Simulation summary

Sr3Ag2Fe2O5Se2 (space group I4/mmm) was studied in r2SCAN and PBEsol+U, where its ε$_{∞}$ equals 7.47, its ionic dielectric constant equals 20.8, its index of refraction (n) equals 2.73, its optical birefringence equals 0.023, its below-bandgap Fresnel reflectance equals 0.216 and its clamped-ion polarisability equals 36.8 Å³ per formula unit. Within hybrid DFT (HSE06), Li2CuO2 (space group Immm) is found to have an ε$_{∞}$ of 3.48, an index of refraction (n) of 1.87, an optical birefringence of 0.339, a below-bandgap Fresnel reflectance of 0.091 and a clamped-ion polarisability of 5.24 Å³ per formula unit. orthorhombic TmCsSiS4 (space group P212121, No. 19) was studied in hybrid DFT (HSE06), where its ε$_{∞}$ equals 4.21, its index of refraction (n) equals 2.05, its optical birefringence equals 0.188, its below-bandgap Fresnel reflectance equals 0.119 and its clamped-ion polarisability equals 22.4 Å³ per formula unit. Within DFT (r2SCAN), Er2ZnS4 (space group Pnma) is found to have an ε$_{∞}$ of 5.50, an ionic dielectric constant of 7.76, an index of refraction (n) of 2.34, an optical birefringence of 0.016, a below-bandgap Fresnel reflectance of 0.162 and a clamped-ion polarisability of 23.4 Å³ per formula unit.